Calculated properties

r2SCAN meta-GGA gives YCo₅P₂ (Immm) an incompressibility of 172 GPa.